Simulation summary

DFT-LDA predicts that perovskite-type SrTiO3 in which barium replaces 1 of the strontium atoms in 4 formula units (no external stress) (remark: not checked against measurements; a lower form of the perovskite cell exists) has a ΔE vs. 0.75 SrTiO3 (perovskite) + 0.25 BaTiO3 (perovskite) of 23.9 meV per formula unit. r²SCAN+rVV10 gives perovskite SrTiO3 with 2 Ba for Sr in 8 formula units (one quasi-random cell, stress-free) (remark: not checked against measurements) a ΔE vs. 0.75 SrTiO3 (perovskite) + 0.25 BaTiO3 (perovskite) of 12.9 meV per formula unit.